First-principles data

Task: estimate the PBEsol result for Sb2O2Te [I4/mmm].
Answer: softest optical mode frequency at q = 0 (negative if unstable) -55.22 cm-1